When Cl replacing Mo at the (114)[1-10] STGB in C11b MoSi2 (1 solute atom per 0.81 nm²) is calculated with GGA-PBEsol (remark: not checked against measurements; the solute relaxes over 1 Å off that site), the E_seg,min (from a substitutional site in bulk MoSi2, negative if bound) is -1.99 eV.